Computed values

1. gas-phase reaction Ti(allyl)Cl3 → TiCl3 + allyl: ωB97M-V//PBE0-D3(BJ) (remark: not checked against measurements; unsure, as CCSD(T) disagrees) reaction enthalpy for bond cleavage at 298 K 158.4 kJ/mol, Gibbs free energy of reaction at 298 K and 1 bar 107 kJ/mol, Gibbs free energy of reaction at 500 K and 1 bar 72 kJ/mol, Gibbs free energy of reaction at 700 K and 1 bar 38 kJ/mol
2. aqueous-phase rupture of the Ge–N linkage in Ge(OH)₃-NH₂, a molecular model of surface-oxidised germanium nitride, by H₂O₂ whose O–O bond stays unbroken, with 3 extra explicit water molecules and 1 M etchant, via an associative route: LC-ωPBE-D3(BJ)/SMD//B3LYP-D4 (remark: this method missed its lab check) free energy of activation ΔG_act (25 °C, max. rise from reactants or any prior minimum) 48.8 kJ/mol, log10 k (Eyring, per bond, k in s⁻¹, 25 °C, 1 M etchant) 4.2
3. Ge(100)-(2×1), with one OH and one H on each dimer, and every OH on the same side of the row, reaction O-H* + GaMe3 → O-GaMe2* + CH4 (first ligand exchange), 1.28 nm² cell: ωB97M-V//r2SCAN+rVV10 with a CCSD(T) cluster correction (remark: not checked against measurements) binding energy before reaction (negative if bound) -1.10 eV, ΔE_rxn from the separated reactants to the separated products -1.35 eV, ΔE_rxn from the separated reactants to the adsorbed products, prior to desorption -1.55 eV, desorption energy of the gas-phase product 0.20 eV
4. (OH + H)/Si(100)-(2×1) (one pair per dimer, all OH on one side of the row), C atom (bonded to 3 H and C; one of 2 alike) of intact adsorbed AlMe2(OiPr), coverage = 0.85/nm2: r2SCAN on r2SCAN+rVV10 geometries Bader atomic charge q(C) in the electronic ground state 0.06 e, Q_Bader of C (final state, incl. core-hole charge) -1.06 e, increase in the adsorbate's Bader electron population with the core hole (an overestimate of the charge transfer) 0.07, spread of initial-state C 1s binding-energy shifts over like sites (maximum minus minimum) 0.11 eV